Calculated properties

We ran BEEF-vdW on rev-vdW-DF2 geometries on an ordered monolayer of the silanetriol C11H24O3Si (O-H* + R-Si(OH)3 → O-Si(OH)2R* + H2O, R = undec-10-enyl) on 4H-SiC(0001) surface with 1 ML OH (one per outermost Si atom) (coverage 4.88 molecules nm⁻², 2 per surface cell) (remark: this kind of calculation missed its lab check; on the hexagonally stacked one of this polytype's two terraces; such changes were mostly too negative; the silanes aren't cross-linked; the uncoated slab has two close forms, which differ in work function) and found that its surface-dipole contribution to the work function change on coating (vacuum-level step, no band bending) is 0.26 eV.
We ran B3LYP-D4/C-PCM with no outer waters on the aqueous [Zn(C$_{10}$H$_8$N$_2$)(H$_2$O)$_4$]²⁺ ion (octahedral, singlet, ligand bound by 2 ring N; ligand, in any protonation state: 2,2′-bipyridine) and found that its shortest bond length from Zn to the ligand's ring N is 2.105 Å, its longest bond length from Zn to the ligand's ring N is 2.114 Å, its shortest Zn–O(aqua) bond length is 2.144 Å and its maximum Zn–O(water) bond length is 2.185 Å.
We ran detailed balance with unit sticking on r2SCAN+rVV10//rev-vdW-DF2 on adsorbed CH$_2$NH on the Al-terminated ZrAl$_3$(110) slab in the D0₂₃ structure (remark: the same calculation in rev-vdW-DF2 missed its lab check on binding energies) and found that its log10(k$_{des}$/s⁻¹) at 200 °C is -2.0, its log10(k$_{des}$/s⁻¹) at 300 °C is 1.4 and its log10(k$_{des}$/s⁻¹) at 400 °C is 3.8.
We ran r2SCAN on r2SCAN+rVV10 geometries on a Ti atom (bonded to 4 F, and to O of the surface) of intact adsorbed TiF4 on α-cristobalite SiO2(101) with 2.4 OSiMe3 and 2.4 OH per nm² (coverage 0.61 per nm²) (remark: one of several forms of this termination) and found that its net Bader charge of the titanium atom in the ground state is 2.41 e.
We ran RPBE//rev-vdW-DF2 on atomic I adsorbed on Al/Cu-terminated θ-CuAl2(101) (remark: the same calculation in rev-vdW-DF2 missed its lab check) and found that its binding energy to the surface (negative if bound) is -2.40 eV and its E$_f$ (vs. HI(g), H$_2$(g)) is -1.37 eV.
When an O atom (bonded to 1 In and 3 Zn; 3.91 Å from the defect) at an O vacancy (charge +2; the missing O was bonded to 1 Ga and 3 Zn; nearest metals Ga at 1.8 Å, Zn at 2.0 Å, Zn at 2.3 Å, Zn at 2.5 Å and Ga at 2.9 Å) in amorphous In-Ga-Zn-O (In:Ga:Zn = 1:1:4) is calculated with HSE06 on r2SCAN geometries (remark: such values missed their lab check; a learned potential made the glass), the C_Q (e²qQ/h) of ¹⁷O is 2.43 MHz.
When the gas-phase dissociative ionization e⁻ + CoF(iPr-amd) → Co(iPr-amd) + F⁺ + 2 e⁻ (iPr-amd: N,N'-diisopropylacetamidinato) is calculated with PBE0-D3(BJ)//ωB97X-D3(BJ) (remark: not checked against measurements), the reaction threshold energy from thermochemistry at 0 K is 23.01 eV.
We ran r2SCAN on rhenium on the aluminum site in α-Al$_2$O$_3$ [R$\bar{3}$c] (defect charge of +4) (remark: such values missed their lab check, which had only other elements) and found that its Al 2p XPS binding energy shift from the pristine host (initial-state approximation, one atom 2.9 Å away from the defect center) is 2.09 eV, its initial-state contribution to the Al 2p XPS binding-energy shift from the pristine crystal, averaged over 3 atoms 3.0 Å from the defect centre is 1.78 eV and its initial-state contribution to the Al 2p XPS binding-energy shift from the pristine crystal, averaged over 2 atoms 3.4 Å from the defect centre is 1.52 eV.
We ran HSE06 on a pair made of carbon on the oxygen site and strontium on the zirconium site in monoclinic ZrO$_2$ [P2$_1$/c] (charge -1, spin 1/2, on the O site with 3 Zr at a mean 2.09 Å, about C1 symmetry, nucleus: O with 1 C at 1.44 Å and 3 Zr at 2.22 to 2.25 Å, 1.44 Å from the atom with the most spin) and found that its PAW-sphere p spin population of the atom is 0.046 electrons.
When the reaction Si3H8(g) → Si2H5* + SiH3* (dissociative adsorption) at two top atoms that face each other across a trough (bare Si and bare Si) on otherwise H-covered Si(110) (1.25 nm² cell) is calculated with r2SCAN+rVV10, the zero-point energy correction to the activation energy from the adsorbed state is -0.03 eV, the zero-point correction to E$_{TS}$, with the separated reactants as the zero of energy is -0.03 eV, the zero-point vibrational energy (ZPVE) correction to the adsorption energy of the reactant before it reacts is 0.00 eV and the ΔZPE of reaction (separated reactants → product) is 0.05 eV.
When a Si dangling bond (backed by three Si, a centre of the Pb family) near the interface of SiO$_2$ on a Si(001) substrate (model #3) (0.9 Å into the Si from interface 1, total charge 0, reaction: Si-H + HCl → Si-Cl + H2) is calculated with HISS + transition-state theory with a kT/h prefactor (remark: one path at one site in one model; not checked against measurements), the decadic logarithm of the forward rate constant in 1/s, corrected for zero-point energy, at 125 °C is 0.0, the decadic logarithm of the forward rate constant in 1/s, corrected for zero-point energy, at 400 °C is 5.5, the log10 of the ZPE-corrected reverse rate constant in s⁻¹ at 125 °C is -9.9 and the log10 of the ZPE-corrected reverse rate constant in s⁻¹ at 400 °C is -0.4.
When SiHI2 adsorbed on Si-terminated MnP-type RhSi(011) (axes b < a < c) precovered with 4.4 CH2CHCH2 per nm² (A = 1.58 nm²) is calculated with optB88-vdW//rev-vdW-DF2 (remark: the same calculation in rev-vdW-DF2 missed its lab check on clean surfaces; the layer rearranges into a higher form than its reference, and a lower one may exist), the formation energy taking HI(g), SiH$_4$(g) and H$_2$(g) as reference states is -2.17 eV.
When an In atom (bonded to 5 O; 2.51 Å from the defect) at two interstitial H from a split H2 (charge 0; as one H on metal and a hydroxyl; the metals nearest to either H are Zn at 1.7 Å, Zn at 2.0 Å, In at 2.5 Å, In at 2.6 Å and In at 2.6 Å) in amorphous In-Ga-Zn-O (In:Ga:Zn = 5:1:3) is calculated with LAK on r2SCAN geometries (remark: such values missed their lab check, which had only other elements; a learned potential made the glass; the sign means little, as η is near 1), the nuclear quadrupole interaction constant C_Q(¹¹⁵In) is 220 MHz.
When an O atom (bonded to 1 In, 1 Ga and 1 Zn; 2.77 Å from the defect) at an O vacancy (charge +2; the missing O was bonded to 1 In and 2 Ga; nearest metals Ga at 2.0 Å, In at 2.6 Å, Zn at 2.8 Å, Ga at 2.8 Å and Ga at 3.2 Å) in low-density amorphous InGaZnO$_4$ (5.24 g/cm³) is calculated with r2SCAN (remark: not checked against measurements; a learned potential made the glass; includes a lasting rearrangement of the glass; without the cell's charged background, about 0.2 eV higher per unit of positive charge; with the core hole its sign may differ), the O 1s BE shift (initial state only) vs. mean O BE of the defect-free film is 0.06 eV and the O 1s binding energy shift without final-state effects, relative to the same atom in the absence of the defect is 0.23 eV.
We ran harmonic transition-state theory on rev-vdW-DF2 on the reaction Ru(EtCp)2* → Ru(cyclo[C(CHCH3)CHCHCHCH])(EtCp)* + H* on Al-terminated RuAl(100) precovered with 1.9 CH3CH(CH2)CH3 per nm² (1.61 nm² cell) (remark: this method missed its lab check on clean surfaces' barriers; any barrier to entering the layer is left out; may be too fast, as any rise to the separated fragments isn't counted) and found that its log10 γ (reaction probability per gas-phase collision with the surface, no blocking by the layer, 300 °C) is -5.1.
When the reaction Ru(EtCp)(dmpd)* → Ru(EtCp)* + dmpd* on Ru(10-15) precovered with 5.9 NH per nm² (1.69 nm² cell, dmpd: 2,4-dimethylpentadienyl) is calculated with RPBE//rev-vdW-DF2 (remark: the layer rearranges into a higher form than its reference, and a lower one may exist; the search may have missed a lower arrangement of the layer), the apparent activation energy relative to the gas-phase reactant is 1.30 eV.
We ran rev-vdW-DF2//r2SCAN+rVV10 on the reaction Hf* + 4 F* + DME(g) → Hf vacancy + HfF4(DME)(g) (DME = 1,2-dimethoxyethane) at a top Hf atom (originally bonded to 6 F; already out on the surface, 6.3 Å from its lattice site) on fluorinated monoclinic HfO$_2$($\bar{1}$11) surface at a F coverage of 18.3 nm⁻² (surface: rebuilt, cell area: 1.31 nm²) (remark: not checked against measurements; the surface has many rebuilt forms, and lower ones may exist; the surface is metastable, as it has a lower form) and found that its overall reaction energy, normalized per atom removed is 0.79 eV.
We ran rev-vdW-DF2 on H$_2$O coadsorbed with acac on Ir(111) (acac preadsorbed at 3.1 nm⁻²) (1.61 nm² cell, acac: acetylacetonate) (remark: the layer rearranges into a lower form than its reference; the layer has a lower arrangement that the search missed; the search may have missed a lower arrangement of the layer) and found that its total net Bader charge summed over the adsorbate atoms is 0.11 e, its ΔΦ$_{ads}$ is -0.11 eV and its upper end of the adsorbate's harmonic vibrational spectrum is 3322 cm⁻¹.
We ran r2SCAN+rVV10 on a surface Cu atom (bonded to O, and to O of the adsorbate; 0.6 Å below the adsorbate-free surface's top heavy atom; one of 2 alike) beside reacted hexafluoroacetylacetone (enol) (split into C5HF6O2 (on Cu) and H (on O)) on bare Cu$_2$O(111) surface (0.81 nm⁻² coverage) (remark: another termination may be more stable; the surface is metastable, as it has a lower form; includes a rearrangement of the slab; other products may be lower) and found that its Cu–O bond length is 1.86 Å and its copper–oxygen bond distance to the adsorbate is 1.89 Å.
When the reaction Ti(cyclo[CCHCHCHCH])(N(CH3)2)3* → Ti(N(CH3)2)3* + cyclo[CCHCHCHCH]* on Si-terminated TiSi(210) (axes b < c < a) is calculated with harmonic transition-state theory on rev-vdW-DF2 (remark: this method missed its lab check on barriers; an adsorbate's ring lies on the surface, and has nearly left its metal), the log10 of the forward rate constant in s⁻¹ at 200 °C is 1.9, the log10 of the forward rate constant in s⁻¹ at 300 °C is 3.7 and the log10 of the forward rate constant in s⁻¹ at 400 °C is 4.9.
We ran r2SCAN+rVV10 on (Sr, Ge)-codoped w-AlN with Sr on 4.17% and Ge on 4.17% of cation sites (stress-free, one Al$_{44}$Sr$_2$Ge$_2$N$_{48}$ SQS, homogeneous ferroelectric reversal along the path through the layered-hexagonal nonpolar reference) and found that its average anion displacement during polarization switching, measured against the cations is 1.191 Å and its mean effective charge of an anion over its switching displacement is -2.97 e.
When an O atom (bonded to 3 Ga; 2.98 Å from the defect) at an O vacancy holding one H (charge -1; as H on metal; the missing O was bonded to 3 Ga; nearest metals Ga at 1.9 Å, Ga at 2.1 Å, Ga at 2.2 Å, Ga at 3.2 Å and Ga at 3.3 Å) in amorphous In-Ga oxide (In:Ga = 1:5) is calculated with HSE06 on r2SCAN geometries (remark: such values missed their lab check; a learned potential made the glass; metals trap two of the electrons, and in HSE06 such forms are almost never as stable as charge +1), the C_Q (e²qQ/h) of ¹⁷O is 4.48 MHz.
We ran binary-encounter-Bethe (BEB) theory on G0W0 levels//ωB97X-D3(BJ) on gaseous InMe3(CO) (name: carbonyltrimethylindium) (remark: not checked against measurements) and found that its electron-impact TICS at 70 eV is 17.6 Å², its electron-impact TICS at 100 eV is 17.2 Å², its electron-impact TICS at 200 eV is 13.9 Å², its electron-impact TICS at 500 eV is 8.33 Å² and its electron-impact TICS at 1000 eV is 5.11 Å².
We ran rev-vdW-DF2 on Si-terminated PtSi(011) (axes b < a < c) with 10.1 Pt per nm² preadsorbed plus adsorbed atomic Cl (A = 1.58 nm²) (remark: this method missed its lab check on clean surfaces; the surface itself rearranges; an adsorbed state may be short-lived) and found that its binding energy to the surface (negative if bound) is -3.32 eV and its ΔE$_{ads}$ relative to the clean surface (positive = weaker adsorption) is 0.50 eV.